MACE-MPA-0 (machine-learned potential) gives MnAl2Pd9 in P-3m1 a volume of 15.1 A^3/atom.
HSE06 hybrid DFT gives FeB in Pnma (on the lattice of VB) (remark: doubtful; without LO-TO splitting) an ω_max(Γ) of 945 cm⁻¹.
optB88-vdW predicts that Sb2GeO5 in Cmc21 has a calculated energy band gap of 2.44 eV.
r2SCAN meta-GGA predicts that BeZnGe2N4 in I-4 has a formation energy per atom of -0.51 eV per atom.